First-principles data

Formula & Space group & Functional & Remark & LiBa4Bi3O12–LiSr4Bi3O12 mixing energy (Im-3m endmembers as reference) [meV per atom] \\
\hline
LiBaSr3Bi3O12 & R-3m & r²SCAN & doubtful: the cell and its end members may not have kept one structure & 0.859 \\